DFT results

Formula  Symmetry  Case  Functional  Remark  Result
native oxide of molybdenum, modeled as amorphous MoO$_3$ with 4.1 OH per nm²  -  tetrakis(dimethylamido)hafnium adsorbed, 1.46 nm² supercell  optB88-vdW//r²SCAN+rVV10  not checked against measurements; an electron probably moves on adsorption; one patch of a glass that a learned potential made  E$_{ads}$ of the molecule (negative = bound) -2.25 eV
O-covered Mo$_5$Si$_3$(110) surface with Si termination (atomic O adlayer)  -  surface cell area 1.01 nm²  rev-vdW-DF2  not checked against measurements; the surface itself rearranges; lies above a mixture of thinner and denser layers in rev-vdW-DF2  average formation energy per adsorbed species at 13.9 per square nanometre, relative to O$_2$ in the gas phase -3.33 eV; average formation energy per adsorbed species at 15.9 per square nanometre, relative to O$_2$ in the gas phase -3.37 eV
wurtzite AlN with 25% Sc on the cation sublattice, the Sc atoms occupying only every other basal plane  -  unstrained Al$_{36}$Sc$_{12}$N$_{48}$ supercell  r²SCAN+rVV10  this method missed its lab check  thickness-mode electromechanical coupling coefficient kt² 11.7 %
a-In–Ga–Zn–O with cation ratio In:Ga:Zn = 5:1:3  -  O atom (bonded to 2 In and 1 Zn; 3.49 Å from the defect) at an O vacancy holding two H (charge +2; as one H on metal and a hydroxyl; the missing O was bonded to 3 In and 1 Ga; nearest metals Ga at 1.8 Å, In at 2.3 Å, In at 2.3 Å, In at 2.3 Å and In at 3.5 Å)  r2SCAN  such values missed their lab check; a learned potential made the glass  ¹⁷O quadrupole coupling C_Q (eQV_zz/h) 2.32 MHz; EFG tensor asymmetry 0.81
α-cristobalite SiO$_2$(101) surface with 4.9 single silanol groups per nm²  -  band of the bend of OH bonded to Hf and Si (one mode per cell) at the reacting site after the step O-H* + Hf(NEtMe)4 → O-Hf(NEtMe)3* + HNEtMe, cell area 1.6 nm²  rev-vdW-DF2  such values missed their lab check in r2SCAN+rVV10; the product may have lower forms  harmonic vibrational wavenumber ν̃ 906 cm⁻¹
Li2AuGe  F-43m  r2SCAN structure  HSE06 + Boltzmann transport with a constant relaxation time  the same calculation in r2SCAN missed its lab check on Hall coefficients for a constant mean free path  ordinary low-field Hall coefficient R$_H$ at 295 K (negative for electrons) 1.89 ×10⁻¹⁰ m³/C
gaseous Fe(tfac)3  -  tfac: trifluoroacetylacetonato  PBE0-D3(BJ)  a ground state's spin is unsure  energy of the doublet relative to the sextet 64.7 kJ/mol; energy of the quartet relative to the sextet 80.8 kJ/mol
Bi_3 cluster adsorbed on W(110)  -  best structure from the search, no reaction with the substrate  r²SCAN+rVV10  this method missed its lab check  average adatom–adatom binding energy per atom of the cluster, isolated-adatom reference (positive = attractive) -0.09 eV; ΔE for detaching one adatom to infinite separation on the surface -0.15 eV; average binding energy per atom of the supported cluster, free-atom reference (positive = bound) 4.35 eV
aqueous-phase complex formation equilibrium [Al(H$_2$O)$_6$]³⁺ + H$_2$NSO$_3$⁻ ⇄ [Al(H$_2$NSO$_3$)(H$_2$O)$_5$]²⁺ + H$_2$O  -  ligand, in any protonation state: sulfamate  ωB97M-V/SMD//B3LYP-D4 with 12 explicit outer waters  this method missed its lab check; the method's mean absolute error on like measurements is 1.8 log units  log stability constant (log₁₀ K) at 25 °C -1.7; standard-state reaction Gibbs free energy (25 °C) 9.7 kJ mol⁻¹
extra Ga atom in fluorosilicate glass (SiOF) with 7% F  -  charge state q = +3, lowest-energy site per supercell, averaged over supercells  r2SCAN  the glass is a bond-switching model  electrons lost by Ga according to Bader charge analysis 2.04 e; net spin moment 0 Bohr magnetons
stepped Si(001)-(2×1) with rebonded SB steps, H-terminated except at the reaction site  -  reaction Ga(CH3)3(g) → Ga(CH3)2* + CH3* (dissociative adsorption) at two neighbouring rebonded atoms at a step's foot (bare Si and bare Si), 4.73 nm² surface cell  r²SCAN+rVV10  -  change in zero-point energy from the separated reactants to the product 0.07 eV
Y_Zr–V_O pair at the 180° (010) DW in polar o-phase ZrO$_2$ (Pca2_1)  -  tetragonal mode preserved across the wall, polar layers in registry, charge state +1, defect pair at (0, 0, 0) and (-0.25, -0.25, -0.25) in the nonpolar parent cell, 3-fold coordinated O site, one pair per 54 Å² of wall, wall motion with O remaining inside its cation tetrahedron  HSE06 on r²SCAN+rVV10 geometries  not checked against measurements  pristine-wall migration barrier for the same area of wall 0.041 eV
clean TiN(100)  -  reaction Ru(PhEt)(Et-chd) → Ru(PhEt)* + Et-chd* (Ru(PhEt)(Et-chd) = (1-ethyl-1,4-cyclohexadiene)(ethylbenzene)ruthenium) at a full inhibitor layer of aniline (bound by aniline → C6H6N* + ½ H2; 4.5 per nm²), 10 Pa gas pressure, 1.78 nm² cell  transition-state theory on r²SCAN+rVV10  not checked against measurements; a structure isn't fully relaxed; a surface atom is drawn up, over an unknown barrier; from a constrained structure, not a true saddle; its electronic state is in doubt; with estimated vibrations  Arrhenius activation energy of the reaction from the adsorbed state at 250 °C 5.95 eV; log10 of the forward prefactor in s⁻¹ at 250 °C, with the adsorbed state as the initial state 13.9; log10[k(250 °C)/s⁻¹] for the adsorbed precursor state reacting -43.5; log10 of the reaction probability per impingement at T = 250 °C -57.9
antipolar orthorhombic (Pbca) Hf0.5Zr0.5O2 with La on 6.25% of the cation sites and F on 3.12% of the anion sites  -  stress-free, one quasi-random Hf15Zr15La2O62F2 cell  r2SCAN  not checked against measurements  E − E_Pca2_1 -5.2 meV per formula unit
bare NiSi(010), in the setting Pnma, whose b is the shortest axis  -  surface Ni atom (bonded to 6 Si, and to N of the adsorbate; 1.7 Å below the adsorbate-free surface's top heavy atom) beside adsorbed atomic N, coverage 0.89 per nm²  r²SCAN on r²SCAN+rVV10 geometries  the thin slab distorts; the surface is metastable, as it has a lower form  ground-state partial charge on Ni from Bader analysis -0.48 e; Bader charge of Ni with the core hole (hole charge included) -0.07 e
substrate-free Hf$_{0.5}$Zr$_{0.5}$O$_2$ film 2 cation layers thick, cut parallel to the (101) plane of the tetragonal P42/nmc crystal  -  3.6 x 3.6 x 5.2 Å reference cell for hkl, interleaved Hf and Zr planes, top and bottom surfaces each with 4 H$_2$O adsorbed per 45 Å² cell  HSE06 on r²SCAN+rVV10 geometries  not checked against measurements  ΔE vs. bulk m-phase (P21/c) and free H$_2$O at 0 K -28.6 meV per cation; parent bulk phase energy with the monoclinic (P21/c) bulk set to zero 124.8 meV per cation
FeSi-type ruthenium monosilicide  #198  S on the Si site  DD-RSH-CAM  -  nearest-neighbor S-Ru distance (charge state +2) 2.29 Å; S displacement from the ideal lattice site, charge state +2 0.09 Å; nearest-neighbor S-Ru distance (charge state +1) 2.28 Å; S displacement from the ideal lattice site, charge state +1 0.10 Å
Sb-substituted Si$_3$Ge (P-4m2, 4.17% of the Si sublattice, dopant concentration 1.5×10²¹ cm⁻³)  -  ordered alloy, periodic array of neutral dopants, site beside 2 Si and 2 Ge, at the undoped r2SCAN lattice, site symmetry mm2  r2SCAN  not checked against measurements; another form is close in energy, and other methods may prefer it  mean bond distance between the antimony atom and its first neighbours 2.588 Å; shortest bond length around Sb 2.566 Å; length of the longest bond between antimony and its nearest neighbours 2.610 Å; displacement of the Sb atom from its ideal lattice site 0.01 Å; mean undoped-host bond length at the substitution site 2.379 Å
Ta at the Σ5 (310)/[001] symmetric tilt GB in body-centred cubic Mo  -  Mo substitutional site, 2.1 Å off the boundary plane, 1 solute/0.78 nm²  r2SCAN  this method missed its lab check  segregation energy from substitutional solution in bulk molybdenum (negative when the solute is bound) 0.17 eV
gas-phase reaction GaHF2 → GaHF + F  -  -  a collision-limit estimate on ωB97M(2)//PBE0-D3(BJ)  not checked against measurements  log10 of an upper bound on the high-pressure rate constant in s⁻¹ at 200 °C -41.4; log10 of an upper bound on the high-pressure rate constant in s⁻¹ at 300 °C -31.1; log10 of an upper bound on the high-pressure rate constant in s⁻¹ at 400 °C -24.0
zircon-type ZrSiO$_4$  -  O-site vacancy, charge -1, spin 1/2, about Cs symmetry, nucleus: Zr with 7 O at 2.11 to 2.29 Å, 3.56 Å from the atom with the most spin  r²SCAN on HSE06 geometries  not checked against measurements  ⁹¹Zr quadrupole coupling constant C$_Q$ -36.5 MHz
NO* adlayer on Sc–Si-terminated ScSi(010) (axis lengths c < a < b)  -  surface cell area 1.16 nm²  optB88-vdW//rev-vdW-DF2  not checked against measurements; the surface itself rearranges; lies above a mixture of thinner and denser layers in rev-vdW-DF2; the program warned about an electronic state  integral adsorption energy per adsorbate at 5.2 nm⁻² (negative if bound) -3.49 eV
initially bare bixbyite In2O3(111), after replacing 3.4 O per nm² by S  -  reaction O(surface) + H2S(g) → S(surface) + H2O(g), 1.78 nm² surface cell  rev-vdW-DF2//r²SCAN+rVV10  not checked against measurements  average ΔE of reaction over the coverage range from zero to the present coverage -1.13 eV; average reaction energy from 1.7 per nm² to this coverage -1.03 eV
amorphous SiOₓ with x = 1.75 (modelled as Si40O70)  -  reaction Si-Si + HF → Si-F + H-Si of one molecule with one Si-Si bond, at one 2.32 Å bond picked as typical, with the attacked Si bonded to 3 O and 1 Si, and the leaving Si to 3 O and 1 Si at angles of 104°, 114° and 115° to the bond  r²SCAN+rVV10  the glass is a bond-switching model; other bonds change too  ΔE$_{ZPE}$ at the TS (vs. free gas + empty glass) -0.03 eV
4H-SiC  P63mc  interstitial H next to interstitial N, 4H polytype, charge 0, Cs symmetry, local vibrational mode: the 7th highest of 8, in a phonon gap  r2SCAN  -  mode kinetic energy fraction on the defect H 0.02
P42/nmc-phase Hf$_{0.5}$Zr$_{0.5}$O$_2$ whose cation sites are 6.25% Gd and whose anion sites are 3.12% F  -  zero external stress, random alloy modelled by one Hf$_{15}$Zr$_{15}$Gd$_2$O$_{62}$F$_2$ SQS  HSE06  not checked against measurements; the tetragonal cell is distorted, and is tetragonal only on average  shortest pseudocubic lattice parameter 5.108 Å; intermediate pseudocubic lattice parameter 5.115 Å; longest pseudocubic lattice parameter 5.219 Å
hexagonal SiC (4H, P6₃mc) with 1.0×10²¹ Ga atoms/cm³ occupying 2.08% of the C positions  -  ordered array of neutral impurities on hexagonal (h) sites, 4 nearest-neighbor Si, pure host's r2SCAN lattice, local symmetry 3m, spin-orbit coupling neglected  HSE06 on r²SCAN geometries  not checked against measurements; another form is close in energy, and other methods may prefer it; the valence band edge is ill-defined  computed mean energy of the lowest minority-spin Ga p level in the gap (above the valence band edge) 0.76 eV; computed bottom of the lowest minority-spin Ga p level in the gap (above the valence band edge) 0.75 eV; computed top of the lowest minority-spin Ga p level in the gap (above the valence band edge) 0.77 eV; filling of the lowest minority-spin Ga p level in the gap 100 %; share on Ga of the lowest minority-spin Ga p level in the gap 30 %
P21/c monoclinic phase of ZrO$_2$ with Si dopants occupying 6.25% of cation sites  -  coherent with the (111) plane of the polar phase at -1% biaxial strain, in its own most stable orientation, one SQS supercell (Zr$_{30}$Si$_2$O$_{64}$)  r²SCAN+rVV10  not checked against measurements; the monoclinic phase is strongly distorted  total energy relative to the ferroelectric orthorhombic (Pca2_1) film 12.4 meV per formula unit
chlorine-passivated silicon (001) 2×1 surface with one buried P atom just under the reaction site  -  reaction SiH4(g) + Cl* → H* + SiH3Cl(g) (exchange with a surface group; the two bonds swap partners) at a surface Si atom, 2.36 nm² surface cell  RPBE//r²SCAN+rVV10  not checked against measurements; includes a rearrangement after desorption  desorption energy E$_{des}$ (gaseous product) -1.15 eV
GaN (wurtzite), Lu content 8.33% of cation sites  -  zero external stress, random alloy modelled by one Ga$_{44}$Lu$_4$N$_{48}$ SQS  r²SCAN+rVV10  -  volume per cation 23.38 Å^3; c-to-a ratio 1.616; ū (cell-averaged internal parameter) 0.3788
amorphous In-Ga-Zn oxide (In:Ga:Zn = 3:1:2)  -  O atom (bonded to 2 In and 2 Zn; 3.02 Å from the defect) at an O vacancy (charge 0; the missing O was bonded to 3 In and 1 Zn; nearest metals Zn at 1.5 Å, In at 2.0 Å, In at 2.4 Å, In at 2.7 Å and In at 3.4 Å)  r2SCAN  such values missed their lab check; a learned potential made the glass; includes a lasting rearrangement of the glass  ¹⁷O quadrupole coupling C_Q (eQV_zz/h) 4.81 MHz; EFG tensor asymmetry 0.08
bare CoSi2(111), ending in a Si-Co-Si trilayer  -  surface Si atom (bonded to 2 Co and Si, and to O of the adsorbate; 0.1 Å above the adsorbate-free surface's top heavy atom) beside adsorbed atomic O, coverage 0.91 per nm²  r²SCAN on r²SCAN+rVV10 geometries  a bond of the surface opens  ground-state partial charge on Si from Bader analysis 1.15 e; Bader charge of Si with the core hole (hole charge included) 0.47 e